First-principles data

According to r2SCAN, monoclinic YAg3P2S8 [#15] has an average Ag Bader charge of 0.48 e, an average Y Bader charge of 2.04 e, an average P Bader charge of 1.55 e and an average S Bader charge of -0.82 e. According to r2SCAN+rVV10, gamma-CaCl2·4H2O has an average Ca Bader charge of 1.66 e, an average O Bader charge of -1.26 e, an average H Bader charge of 0.61 e and an average Cl Bader charge of -0.77 e. According to r2SCAN, pyrochlore Tl2Pt2O7 has an average Tl Bader charge of 1.61 e, an average Pt Bader charge of 1.70 e and an average O Bader charge of -0.95 e. According to r2SCAN, Ba3Au2Zn4 [C2/m] has an average Ba Bader charge of 1.23 e, an average Au Bader charge of -1.18 e and an average Zn Bader charge of -0.33 e. According to r2SCAN, monoclinic Ti-Nb-Mn compound Ti3NbMn [#12] has an average Ti Bader charge of 0.55 e, an average Nb Bader charge of -0.46 e and an average Mn Bader charge of -1.19 e. According to r2SCAN, orthorhombic Rh2AsO6 [#58] has an average Rh Bader charge of 1.57 e, an average As Bader charge of 2.78 e and an average O Bader charge of -0.99 e. According to r2SCAN, Ba2Ca3Sn4 [P21/c] has an average Ba Bader charge of 1.19 e, an average Ca Bader charge of 1.36 e and an average Sn Bader charge of -1.61 e. At the r2SCAN level, hexagonal tantalum vanadium silicide TaVSi [#189] shows an average Ta Bader charge of 0.83 e, an average V Bader charge of 0.71 e and an average Si Bader charge of -1.54 e. At the r2SCAN level, TaPd6Pt [I4/mmm] shows an average Ta Bader charge of 1.75 e, an average Pd Bader charge of -0.17 e and an average Pt Bader charge of -0.71 e. At the r2SCAN+rVV10 level, monoclinic CsInP2S7 [#5] shows an average Cs Bader charge of 0.85 e, an average In Bader charge of 1.47 e, an average P Bader charge of 1.60 e and an average S Bader charge of -0.79 e. At the r2SCAN level, CaPdAgSn [F-43m] shows an average Ca Bader charge of 1.35 e, an average Pd Bader charge of -0.82 e, an average Ag Bader charge of -0.43 e and an average Sn Bader charge of -0.11 e. According to r2SCAN+rVV10, monoclinic CrGeS3 [#11] has an average Cr Bader charge of 1.38 e, an average Ge Bader charge of 1.15 e and an average S Bader charge of -0.84 e. At the r2SCAN level, hexagonal scandium ruthenium phosphide ScRu6P4 [#187] shows an average Sc Bader charge of 1.68 e, an average Ru Bader charge of -0.03 e and an average P Bader charge of -0.37 e. At the r2SCAN level, orthorhombic Sr2CuSbS5 [#36] shows an average Sr Bader charge of 1.55 e, an average Cu Bader charge of 0.54 e, an average Sb Bader charge of 1.51 e and an average S Bader charge of -1.03 e. At the r2SCAN level, monoclinic nickel platinum antimonide NiPtSb4 [#10] shows an average Ni Bader charge of -0.27 e, an average Pt Bader charge of -0.91 e and an average Sb Bader charge of 0.30 e. According to r2SCAN+rVV10, Ba3Zn2Bi2Sb2 [C2/m] has an average Ba Bader charge of 1.28 e, an average Zn Bader charge of 0.14 e, an average Bi Bader charge of -1.03 e and an average Sb Bader charge of -1.03 e.